the aqueous oxidation of the Ge-Ge bond of Ge(OGeH3)(GeH3)2-GeH3 (a cluster model of germanium under its native oxide) by peracetic acid, 3 further explicit waters, etchant at 1 mol/L, multistep oxidation / ωB97M-V/C-PCM//B3LYP-D4 (remark: this method missed its lab check) / ΔG of the reactant complex vs. separated reactants (25 °C) 35.4 kJ mol⁻¹ / ΔG of TS1 for Ge-O bond formation at 25 °C with respect to the separate reactants 99.4 kJ mol⁻¹ / G$_{rel}$ of the intermediate (adduct, 25 °C, separated reactants as reference) 26.9 kJ mol⁻¹ / Gibbs free energy change from the separated reactants to the product complex at 25 °C -338.8 kJ mol⁻¹
the aqueous cleavage of the Si-O bond of Si(CH3)2-O in the ring Si(CH3)2O(SiH2O)3 (a cluster model of a low-k organosilicate) by acid hydrolysis with H3O⁺, 3 further explicit waters, etchant at 1 mol/L, associative path / LC-ωPBE-D3(BJ)/SMD//B3LYP-D4 (remark: this method missed its lab check; probably too high, as the hydronium must stay beside the bond) / ΔG of the reactant complex vs. separated reactants (25 °C) 35.8 kJ mol⁻¹ / ΔG‡(TS1) relative to separated reactants (Si–O formation + 2 H transfers, 25 °C) 101.7 kJ mol⁻¹ / Gibbs free energy change from the separated reactants to the product complex at 25 °C 52.9 kJ mol⁻¹
the aqueous cleavage of the In-O bond of InCl2(H2O)-OIn(OH)2(H2O) (a cluster model of In2O3) by HF, 3 further explicit waters, etchant at 1 mol/L, a path on which the metal first binds the new group / ωB97M-V/C-PCM//B3LYP-D4 (remark: this method missed its lab check; includes the metal's uptake of water; the metal may hold too few waters; forms with a further bridge, which can be much lower, were left out) / ΔG of the reactant complex vs. separated reactants (25 °C) -81.2 kJ mol⁻¹ / ΔG of TS1 for In-F bond formation at 25 °C with respect to the separate reactants -65.6 kJ mol⁻¹ / G(intermediate) − G(separated reactants) at 25 °C (bond intact, new non-aqua ligand on the metal) -111.6 kJ mol⁻¹ / ΔG$_{TS2}$ relative to the free reactants (In-O breaking, T = 25 °C) -71.7 kJ mol⁻¹ / Gibbs free energy change from the separated reactants to the product complex at 25 °C -82.6 kJ mol⁻¹
Ge–Ge oxidation in GeH(OH)$_2$–GeH$_3$ (Ge cluster model) by ClO⁻(aq), explicit solvation by 3 extra waters, 1 molar etchant, oxidation in more than one elementary step / r2SCAN-D4/SMD//B3LYP-D4 (remark: this method missed its lab check) / ΔG of the reactant complex vs. separated reactants (25 °C) 14.9 kJ mol⁻¹ / G$_{rel}$ of the intermediate (adduct, 25 °C, separated reactants as reference) 28.5 kJ mol⁻¹ / Gibbs energy of the second transition state relative to the separated reactants (Ge-O forms, Ge-Ge breaks and O-Cl breaks, 25 °C) 40.9 kJ/mol / Gibbs free energy change from the separated reactants to the product complex at 25 °C -342.6 kJ mol⁻¹
the aqueous cleavage of the Si-N bond of Si(OSiH3)(NH2)2-NHSiH3 (a cluster model of silicon oxynitride) by OH⁻ with N(CH3)4⁺, 3 further explicit waters, etchant at 1 mol/L, its parts already together, associative path / PBE0-D3(BJ)/SMD//B3LYP-D4 (remark: this method missed its lab check) / ΔG of the reactant complex vs. separated reactants (25 °C) 20.5 kJ mol⁻¹ / ΔG of TS1 for Si-O bond formation at 25 °C with respect to the separate reactants 49.8 kJ mol⁻¹ / Gibbs energy change from the separated reactants to the first intermediate (adduct) at 25 °C 10.1 kJ mol⁻¹ / G(TS2) − G(separated reactants) for H transfer at 25 °C 47.1 kJ mol⁻¹ / Gibbs free energy change from the separated reactants to the second intermediate, an adduct, at 25 °C 47.3 kJ mol⁻¹ / Gibbs free energy of TS3 (Si-N bond cleavage) relative to the separated reactants at 25 °C 55.7 kJ mol⁻¹
the aqueous cleavage of the Ge-Ge bond of Ge(OGeH3)3-GeH3 (a cluster model of germanium under its native oxide) by HF2⁻, 3 further explicit waters, etchant at 1 mol/L, associative path / ωB97M-V/C-PCM//B3LYP-D4 (remark: this method missed its lab check) / ΔG of the reactant complex vs. separated reactants (25 °C) 32.8 kJ mol⁻¹ / ΔG of TS1 for Ge-F bond formation at 25 °C with respect to the separate reactants 58.7 kJ mol⁻¹ / Gibbs energy change from the separated reactants to the first intermediate (adduct) at 25 °C 26.7 kJ mol⁻¹ / free energy of intermediate 2, with the bond cleaved and a new group on the centre, relative to the isolated reactants at 25 °C 131.9 kJ mol⁻¹ / free energy of the H-transfer transition state TS3 relative to the isolated reactants at 25 °C 133.6 kJ mol⁻¹ / Gibbs free energy change from the separated reactants to the product complex at 25 °C -12.5 kJ mol⁻¹
acetic-acid-assisted wet-etch step in which water cleaves the Si-O bond of SiF$_3$-OSi(OH)$_3$, a cluster representing SiO$_2$, plus 3 explicit H2O, etchant conc. 1 M, proceeding associatively / PBE0-D3(BJ)/SMD//B3LYP-D4 (remark: this method missed its lab check) / ΔG of the reactant complex vs. separated reactants (25 °C) 8.3 kJ mol⁻¹ / ΔG of TS1 for Si-O bond formation at 25 °C with respect to the separate reactants 16.2 kJ mol⁻¹ / Gibbs energy change from the separated reactants to the first intermediate (adduct) at 25 °C 1.3 kJ mol⁻¹ / ΔG of TS2 vs. separated reactants (Si–O formation, 25 °C) 33.5 kJ mol⁻¹ / Gibbs free energy change from the separated reactants to the second intermediate, an adduct, at 25 °C 12.8 kJ mol⁻¹ / Gibbs energy of the third reaction intermediate (adduct) minus the summed Gibbs energies of the individual reactants at 25 °C 27.0 kJ mol⁻¹
Si-N bond cleavage in Si(NH$_2$)$_3$-N(SiH$_3$)$_2$ (silicon nitride cluster model) by H$_2$O$_2$ in water, O-O bond of H$_2$O$_2$ retained, plus 3 explicit H2O, etchant conc. 1 M, proceeding associatively / r2SCAN-D4/SMD//B3LYP-D4 (remark: this method missed its lab check) / ΔG of the reactant complex vs. separated reactants (25 °C) 4.1 kJ mol⁻¹ / ΔG of TS1 for Si-O bond formation at 25 °C with respect to the separate reactants 45.4 kJ mol⁻¹ / Gibbs energy change from the separated reactants to the first intermediate (adduct) at 25 °C -12.0 kJ mol⁻¹ / G(TS2) − G(separated reactants) for H transfer at 25 °C 0.4 kJ mol⁻¹ / Gibbs free energy change from the separated reactants to the second intermediate, an adduct, at 25 °C -10.9 kJ mol⁻¹ / ΔG(25 °C) for separated reactants → TS3 (H transfer accompanying Si–O formation) 29.2 kJ mol⁻¹
the aqueous cleavage of the Si-Si bond of Si(OH)3-Si(OH)3 (a cluster model of silicon) by water, 3 further explicit waters, in pure water, associative path / ωB97M-V/SMD//B3LYP-D4 (remark: this method missed its lab check) / ΔG of the reactant complex vs. separated reactants (25 °C) 10.6 kJ mol⁻¹ / Gibbs energy change from the separated reactants to the first intermediate (adduct) at 25 °C 85.2 kJ mol⁻¹ / ΔG(TS2, Si–Si cleavage) vs. separated reactants at 25 °C 107.5 kJ mol⁻¹ / free energy of intermediate 2, with the bond cleaved and a new group on the centre, relative to the isolated reactants at 25 °C 59.5 kJ mol⁻¹ / G$_{rel}$ of the 3rd TS (3 H transfers, T = 25 °C, separated reactants as reference) 89.6 kJ mol⁻¹ / Gibbs free energy change from the separated reactants to the product complex at 25 °C -126.1 kJ mol⁻¹
hydrolytic Si–O bond scission of Si(OH)$_2$F-OH by H$_3$O⁺ in aqueous acid, plus 3 explicit H2O, etchant conc. 1 M, proceeding associatively / ωB97M-V/SMD//B3LYP-D4 (remark: this method missed its lab check; probably too high, as the hydronium must stay beside the bond) / ΔG of the reactant complex vs. separated reactants (25 °C) 29.9 kJ mol⁻¹ / Gibbs energy change from the separated reactants to the first intermediate (adduct) at 25 °C 61.4 kJ mol⁻¹ / Gibbs free energy change from the separated reactants to the second intermediate, an adduct, at 25 °C 59.4 kJ mol⁻¹ / Gibbs energy of the third reaction intermediate (adduct) minus the summed Gibbs energies of the individual reactants at 25 °C 60.5 kJ mol⁻¹ / fourth transition-state free energy with respect to infinitely separated reactants (silicon–oxygen bond cleavage, 25 °C) 62.3 kJ mol⁻¹ / Gibbs free energy change from the separated reactants to the product complex at 25 °C 27.8 kJ mol⁻¹
aqueous reaction in which H$_2$O$_2$ combined with HF oxidizes the silicon–silicon bond of SiH(OH)$_2$-SiH$_3$ (a molecular model of silicon), stepwise oxidation mechanism, with 3 additional explicit waters, etchant as a preformed complex at 1 M / DLPNO-CCSD(T)/CBS//B3LYP-D4 plus ωB97M-V/SMD solvation (remark: this method missed its lab check) / ΔG of the reactant complex vs. separated reactants (25 °C) 17.5 kJ mol⁻¹ / G$_{rel}$ of the intermediate (adduct, 25 °C, separated reactants as reference) 72.1 kJ mol⁻¹ / TS2 free energy at 25 °C referenced to infinitely separated reactants (Si-O bond making, Si-Si and O-O bond breaking, 2 H transfers) 88.8 kJ mol⁻¹ / Gibbs free energy change from the separated reactants to the product complex at 25 °C -545.3 kJ mol⁻¹
aqueous oxidation of the Ge-Ge bond of Ge(OGeH3)2(GeH3)-GeH3 (a cluster model of germanium under its native oxide) by H2O2, explicit solvation by 3 extra waters, 1 molar etchant, oxidation in more than one elementary step / PBE0-D3(BJ)/SMD//B3LYP-D4 (remark: this method missed its lab check) / ΔG of the reactant complex vs. separated reactants (25 °C) 15.1 kJ mol⁻¹ / G$_{rel}$ of the intermediate (adduct, 25 °C, separated reactants as reference) 82.0 kJ mol⁻¹ / Gibbs free energy change from the free reactants to the second transition state (Ge–O bond forms as the Ge–Ge and O–O bonds break) at 25 °C 119.9 kJ mol⁻¹ / Gibbs free energy change from the separated reactants to the product complex at 25 °C -352.7 kJ mol⁻¹
cleavage of the Hf–O bond by aqueous F⁻ in the Hf(OH)$_3$-OHf(OH)$_3$ cluster model of HfO$_2$, with 6 extra explicit water molecules and 1 M etchant, route where the new group first attaches to the metal / LC-ωPBE-D3(BJ)/SMD//B3LYP-D4 (remark: this method missed its lab check; includes the metal's uptake of water; the metal may hold too few waters; forms with a further bridge, which can be much lower, were left out) / ΔG of the reactant complex vs. separated reactants (25 °C) -121.5 kJ mol⁻¹ / ΔG of TS1 for Hf-F bond formation at 25 °C with respect to the separate reactants -88.8 kJ mol⁻¹ / G(intermediate) − G(separated reactants) at 25 °C (bond intact, new non-aqua ligand on the metal) -148.4 kJ mol⁻¹ / ΔG$_{TS2}$ relative to the free reactants (Hf-O breaking, T = 25 °C) -98.2 kJ mol⁻¹ / Gibbs free energy change from the separated reactants to the product complex at 25 °C -137.5 kJ mol⁻¹
aqueous scission of the silicon–oxygen bond in Si(OSiH$_3$)$_2$F-OSiH$_3$ (a molecular model for SiO$_2$) by H$_3$PO$_4$ in the presence of H$_3$O⁺, 3 additional explicit water molecules, 1 M preassociated etchant, associative pathway / r2SCAN-D4/SMD//B3LYP-D4 (remark: this method missed its lab check) / ΔG of the reactant complex vs. separated reactants (25 °C) 30.9 kJ mol⁻¹ / ΔG of TS1 for Si-O bond formation at 25 °C with respect to the separate reactants 66.6 kJ mol⁻¹ / Gibbs energy change from the separated reactants to the first intermediate (adduct) at 25 °C 53.8 kJ mol⁻¹ / G(TS2) − G(separated reactants) for H transfer at 25 °C 59.3 kJ mol⁻¹ / Gibbs free energy of TS3 (Si-O bond cleavage) relative to the separated reactants at 25 °C 70.4 kJ mol⁻¹
NH$_3$-assisted hydrolysis of the Si-H bond of Si(OSiH$_3$)(SiH$_3$)$_2$-H in aqueous solution (cluster model of silicon's native oxide), plus 3 explicit H2O, etchant conc. 1 M, proceeding associatively / LC-ωPBE-D3(BJ)/SMD//B3LYP-D4 (remark: this method missed its lab check) / ΔG of the reactant complex vs. separated reactants (25 °C) 29.5 kJ mol⁻¹ / free energy of TS1 (Si–O formation with H transfer) relative to the isolated reactants at 25 °C 42.0 kJ mol⁻¹ / G$_{rel}$ of the intermediate (adduct, 25 °C, separated reactants as reference) 35.5 kJ mol⁻¹ / Gibbs energy change from the separated reactants to transition state 2 (Si–H bond scission accompanied by hydrogen transfer) at 25 °C 64.7 kJ mol⁻¹ / Gibbs free energy change from the separated reactants to the product complex at 25 °C -59.1 kJ mol⁻¹
cleavage of the Sc–N bond by aqueous F⁻ in the ScF$_2$(H$_2$O)-NHSc(OH)$_2$(H$_2$O) cluster model of ScN, with 3 extra explicit water molecules and 1 M etchant, route where the new group first attaches to the metal / LC-ωPBE-D3(BJ)/SMD//B3LYP-D4 (remark: this method missed its lab check; includes the metal's uptake of water; the metal may hold too few waters; forms with a further bridge, which can be much lower, were left out) / ΔG of the reactant complex vs. separated reactants (25 °C) -55.1 kJ mol⁻¹ / ΔG of TS1 for Sc-F bond formation at 25 °C with respect to the separate reactants -16.7 kJ mol⁻¹ / G(intermediate) − G(separated reactants) at 25 °C (bond intact, new non-aqua ligand on the metal) -77.6 kJ mol⁻¹ / free-energy change from the separated reactants to the second transition state (Sc–N bond scission accompanied by hydrogen transfer) at 25 °C -27.2 kJ mol⁻¹ / Gibbs free energy change from the separated reactants to the product complex at 25 °C -143.4 kJ mol⁻¹
aqueous cleavage of the Si-Sb bond of SiF3-SbH2 (a cluster model of antimony-doped silicon) by F⁻, plus 3 explicit H2O, etchant conc. 1 M, proceeding associatively / r2SCAN-D4/SMD//B3LYP-D4 (remark: this method missed its lab check) / ΔG of the reactant complex vs. separated reactants (25 °C) 31.7 kJ mol⁻¹ / Gibbs energy change from the separated reactants to the first intermediate (adduct) at 25 °C -17.3 kJ mol⁻¹ / ΔG of TS2 vs. separated reactants (Si–O formation, 25 °C) 2.1 kJ mol⁻¹ / Gibbs free energy change from the separated reactants to the second intermediate, an adduct, at 25 °C -9.6 kJ mol⁻¹ / Gibbs free energy of TS3 (Si-Sb bond cleavage) relative to the separated reactants at 25 °C 10.1 kJ mol⁻¹ / G$_{rel}$ of intermediate 3 (bond cleaved, new substituent on the central atom, 25 °C, zero at isolated reactants) -16.7 kJ mol⁻¹
aqueous cleavage of the Si-O bond of Si(OH)$_3$-OB(OH)$_2$ (a cluster model of borosilicate glass) by OH⁻ with N(CH$_3$)$_4$⁺, 3 additional explicit water molecules, 1 M preassociated etchant, associative pathway / ωB97M-V/SMD//B3LYP-D4 (remark: this method missed its lab check) / ΔG of the reactant complex vs. separated reactants (25 °C) -30.3 kJ mol⁻¹ / ΔG‡(TS1) relative to separated reactants (Si–O formation + 2 H transfers, 25 °C) 25.3 kJ mol⁻¹ / G$_{rel}$ of the intermediate (adduct, 25 °C, separated reactants as reference) -11.0 kJ mol⁻¹ / ΔG$_{TS2}$ relative to the free reactants (Si-O breaking, T = 25 °C) 6.5 kJ mol⁻¹ / Gibbs free energy change from the separated reactants to the product complex at 25 °C -34.3 kJ mol⁻¹
oxidative attack of H$_2$O$_2$ on the Si–Ge bond of the Si(GeH$_3$)(OH)F–GeH$_3$ cluster model of SiGe in water, explicit solvation by 3 extra waters, 1 molar etchant, oxidation in more than one elementary step / ωB97M-V/SMD//B3LYP-D4 (remark: this method missed its lab check) / ΔG of the reactant complex vs. separated reactants (25 °C) 23.0 kJ mol⁻¹ / G$_{rel}$ of the intermediate (adduct, 25 °C, separated reactants as reference) 53.9 kJ mol⁻¹ / ΔG(TS2) vs. separated reactants (Ge–O forming, Si–Ge and O–O breaking, H transfer, 25 °C) 83.9 kJ mol⁻¹ / Gibbs free energy change from the separated reactants to the product complex at 25 °C -455.6 kJ mol⁻¹
oxalic-acid wet-etch step cleaving the Al-N bond of Al(OH)$_2$(H$_2$O)-NHAl(OH)$_2$(H$_2$O), a cluster representing AlN, in water, with 3 extra explicit water molecules and 1 M etchant, route where the new group first attaches to the metal / PBE0-D3(BJ)/SMD//B3LYP-D4 (remark: this method missed its lab check; includes the metal's uptake of water; the metal may hold too few waters; forms with a further bridge, which can be much lower, were left out) / ΔG of the reactant complex vs. separated reactants (25 °C) -41.7 kJ mol⁻¹ / ΔG of TS1 for Al-O bond formation at 25 °C with respect to the separate reactants -2.6 kJ mol⁻¹ / G(first intermediate) − G(separated reactants) at 25 °C (intermediate with the bond intact and a new non-water group on the metal) -54.6 kJ mol⁻¹ / ΔG of the second intermediate vs. separated reactants (bond intact, new ligand other than H2O on the metal, 25 °C) -97.6 kJ mol⁻¹ / Gibbs free energy of TS3 (Al-N bond cleavage) relative to the separated reactants at 25 °C -21.0 kJ mol⁻¹ / Gibbs free energy change from the separated reactants to the product complex at 25 °C -129.1 kJ mol⁻¹
cleavage of the Ga–O bond in the Ga(OH)$_2$(H$_2$O)–OIn(OH)$_2$(H$_2$O) cluster (a model of In, Ga, Zn or Sn oxide, e.g. IGZO or ITO) by aqueous H$_3$PO$_4$, with 3 extra explicit water molecules and 1 M etchant, route where the new group first attaches to the metal / PBE0-D3(BJ)/SMD//B3LYP-D4 (remark: this method missed its lab check; includes the metal's uptake of water; the metal may hold too few waters; forms with a further bridge, which can be much lower, were left out) / ΔG of the reactant complex vs. separated reactants (25 °C) -77.6 kJ mol⁻¹ / free energy of TS1 (Ga–O formation with H transfer) relative to the isolated reactants at 25 °C -60.7 kJ mol⁻¹ / ΔG$_{TS2}$ relative to the free reactants (Ga-O breaking, T = 25 °C) -40.8 kJ mol⁻¹
the aqueous cleavage of the Ge-Ge bond of Ge(GeH3)2(OH)-GeH3 (a cluster model of germanium) by acid hydrolysis with H3O⁺, 3 further explicit waters, etchant at 1 mol/L, direct path with no adduct / r2SCAN-D4/SMD//B3LYP-D4 (remark: this method missed its lab check; probably too high, as the hydronium must stay beside the bond) / ΔG of the reactant complex vs. separated reactants (25 °C) 14.9 kJ mol⁻¹ / Gibbs energy of the transition state relative to the separated reactants (Ge-O forming, Ge-Ge breaking and H transfer, 25 °C) 162.1 kJ mol⁻¹ / Gibbs free energy change from the separated reactants to the product complex at 25 °C 25.6 kJ mol⁻¹
the aqueous cleavage of the Si-N bond of Si(OH)3-NHSiH3 (a cluster model of silicon nitride) by F⁻, 4 further explicit waters, etchant at 1 mol/L, associative path / PBE0-D3(BJ)/SMD//B3LYP-D4 (remark: this method missed its lab check) / ΔG of the reactant complex vs. separated reactants (25 °C) 8.0 kJ mol⁻¹ / ΔG of TS1 for Si-F bond formation at 25 °C with respect to the separate reactants 44.9 kJ mol⁻¹ / Gibbs energy change from the separated reactants to the first intermediate (adduct) at 25 °C 30.0 kJ mol⁻¹ / G(TS2) − G(separated reactants) for H transfer at 25 °C 54.4 kJ mol⁻¹ / Gibbs free energy change from the separated reactants to the second intermediate, an adduct, at 25 °C 47.2 kJ mol⁻¹ / Gibbs energy of the third reaction intermediate (adduct) minus the summed Gibbs energies of the individual reactants at 25 °C 35.0 kJ mol⁻¹
aqueous cleavage of the Ti-N bond of Ti(OOH)(OH)2-NHTi(OH)3 (a cluster model of titanium nitride in peroxide) by F⁻, with 3 extra explicit water molecules and 1 M etchant, route where the new group first attaches to the metal / PBE0-D3(BJ)/SMD//B3LYP-D4 (remark: this method missed its lab check; includes the metal's uptake of water; the metal may hold too few waters; forms with a further bridge, which can be much lower, were left out) / ΔG of the reactant complex vs. separated reactants (25 °C) 10.3 kJ mol⁻¹ / ΔG of TS1 for Ti-F bond formation at 25 °C with respect to the separate reactants 41.1 kJ mol⁻¹ / G(intermediate) − G(separated reactants) at 25 °C (bond intact, new non-aqua ligand on the metal) -2.0 kJ mol⁻¹ / ΔG$_{TS2}$ relative to the free reactants (Ti-N breaking, T = 25 °C) 2.0 kJ mol⁻¹ / Gibbs free energy change from the separated reactants to the product complex at 25 °C -99.0 kJ mol⁻¹
aqueous-phase hydrolysis of the Ti-O linkage by H$_3$O⁺ in the Ti(OH)$_3$-OTi(OH)$_3$ cluster representing TiO$_2$, reactants plus 4 explicit H2O, etchant conc. 1 M, hydrolysis route / LC-ωPBE-D3(BJ)/SMD//B3LYP-D4 (remark: this method missed its lab check; includes the metal's uptake of water; the metal may hold too few waters; forms with a further bridge, which can be much lower, were left out) / ΔG of the reactant complex vs. separated reactants (25 °C) -23.9 kJ mol⁻¹ / G(TS) − ΣG(isolated reactants) for Ti–O bond cleavage at 25 °C 21.9 kJ mol⁻¹ / Gibbs free energy change from the separated reactants to the product complex at 25 °C 4.1 kJ mol⁻¹
reaction of H$_3$O⁺(aq) with the low-k SiOCH model cluster Si(OH)$_3$-CH$_3$ that hydrolyzes the Si–C bond, 4 extra explicit H2O, [etchant] = 1 M, dissociative mechanism / DLPNO-CCSD(T)/CBS//B3LYP-D4 plus ωB97M-V/SMD solvation (remark: this method missed its lab check; probably too high, as the hydronium must stay beside the bond) / ΔG of the reactant complex vs. separated reactants (25 °C) 26.1 kJ mol⁻¹ / Gibbs energy of the first intermediate relative to the separated reactants (with the bond broken and nothing in its place, 25 °C) 130.9 kJ/mol / ΔG(separated reactants → intermediate 2) at 25 °C (bond cleavage with no replacement) 135.5 kJ mol⁻¹ / Gibbs free energy change from the separated reactants to the product complex at 25 °C -62.9 kJ mol⁻¹
the aqueous cleavage of the Si-Si bond of Si(OH)3-Si(SiH3)(GeH3)2 (a cluster model of SiGe) by OH⁻, 3 further explicit waters, etchant at 1 mol/L, associative path / LC-ωPBE-D3(BJ)/SMD//B3LYP-D4 (remark: this method missed its lab check) / ΔG of the reactant complex vs. separated reactants (25 °C) -12.3 kJ mol⁻¹ / free energy of TS1 (Si–O formation with H transfer) relative to the isolated reactants at 25 °C 42.1 kJ mol⁻¹ / Gibbs energy change from the separated reactants to the first intermediate (adduct) at 25 °C 13.8 kJ mol⁻¹ / free energy of intermediate 2, with the bond cleaved and a new group on the centre, relative to the isolated reactants at 25 °C -24.5 kJ mol⁻¹ / free energy of the H-transfer transition state TS3 relative to the isolated reactants at 25 °C -8.2 kJ mol⁻¹ / Gibbs free energy change from the separated reactants to the product complex at 25 °C -92.7 kJ mol⁻¹
aqueous-phase hydrolysis of the Mo-O linkage by H$_3$O⁺ in the MoO$_2$(OH)-OMoO$_2$OH cluster representing MoO$_3$, no added explicit waters, c(etchant) = 1 mol dm⁻³, via hydrolysis / ωB97M-V/C-PCM//B3LYP-D4 (remark: this method missed its lab check; includes the metal's uptake of water; the metal may hold too few waters; with so few waters the separated reactants lie too high, so the etchant seems too reactive; forms with a further bridge, which can be much lower, were left out) / ΔG of the reactant complex vs. separated reactants (25 °C) 15.1 kJ mol⁻¹ / Gibbs free energy change from the separated reactants to the product complex at 25 °C 79.5 kJ mol⁻¹
the aqueous cleavage of the Si-O bond of SiF3-OSi(OH)3 (a cluster model of SiO2) by acetic acid, 3 further explicit waters, etchant at 1 mol/L, associative path / LC-ωPBE-D3(BJ)/SMD//B3LYP-D4 (remark: this method missed its lab check) / ΔG of the reactant complex vs. separated reactants (25 °C) 15.0 kJ mol⁻¹ / ΔG of TS1 for Si-O bond formation at 25 °C with respect to the separate reactants 20.7 kJ mol⁻¹ / Gibbs energy change from the separated reactants to the first intermediate (adduct) at 25 °C 15.7 kJ mol⁻¹ / ΔG of TS2 vs. separated reactants (Si–O formation, 25 °C) 43.4 kJ mol⁻¹ / Gibbs free energy change from the separated reactants to the second intermediate, an adduct, at 25 °C 16.7 kJ mol⁻¹ / TS3 free energy vs. free reactants (H transfer with Si-O bond rupture, 25 °C) 49.9 kJ mol⁻¹
Si–N bond cleavage by F⁻ in the silicon nitride cluster model Si(NH$_2$)$_2$(OH)-NHSiH$_3$ in aqueous solution, plus 2 explicit H2O, etchant conc. 1 M, proceeding associatively / ωB97M-V/C-PCM//B3LYP-D4 (remark: this method missed its lab check) / ΔG of the reactant complex vs. separated reactants (25 °C) 15.6 kJ mol⁻¹ / ΔG of TS1 for Si-F bond formation at 25 °C with respect to the separate reactants 51.8 kJ mol⁻¹ / Gibbs energy change from the separated reactants to the first intermediate (adduct) at 25 °C 20.5 kJ mol⁻¹ / G(TS2) − G(separated reactants) for H transfer at 25 °C 61.9 kJ mol⁻¹ / Gibbs free energy change from the separated reactants to the second intermediate, an adduct, at 25 °C 66.4 kJ mol⁻¹ / Gibbs free energy change from the separated reactants to the product complex at 25 °C 8.9 kJ mol⁻¹
F⁻-assisted Si–Ge bond oxidation by H$_2$O$_2$ in water for the SiH(OH)$_2$-GeH$_3$ cluster model of SiGe, stepwise oxidation mechanism, with 3 additional explicit waters, etchant as a preformed complex at 1 M / PBE0-D3(BJ)/SMD//B3LYP-D4 (remark: this method missed its lab check) / ΔG of the reactant complex vs. separated reactants (25 °C) 1.5 kJ mol⁻¹ / ΔG of TS1 for Si-F bond formation at 25 °C with respect to the separate reactants 36.3 kJ mol⁻¹ / Gibbs energy change from the separated reactants to the first intermediate (adduct) at 25 °C 25.7 kJ mol⁻¹ / free energy of intermediate 2, with the bond cleaved and a new group on the centre, relative to the isolated reactants at 25 °C -5.7 kJ mol⁻¹ / Gibbs energy of the third transition state relative to the separated reactants (Ge-O forms, O-O breaks and 2 H transfers, 25 °C) 42.9 kJ/mol / Gibbs free energy change from the separated reactants to the product complex at 25 °C -452.0 kJ mol⁻¹
the aqueous cleavage of the Si-Cl bond of Si(SiH3)3-Cl (a cluster model of silicon after a halogen's etch) by HF2⁻, 4 further explicit waters, etchant at 1 mol/L, associative path / LC-ωPBE-D3(BJ)/SMD//B3LYP-D4 (remark: this method missed its lab check) / ΔG of the reactant complex vs. separated reactants (25 °C) 21.5 kJ mol⁻¹ / G$_{rel}$ of the intermediate (adduct, 25 °C, separated reactants as reference) -6.1 kJ mol⁻¹ / Gibbs free energy change from the separated reactants to the product complex at 25 °C -15.1 kJ mol⁻¹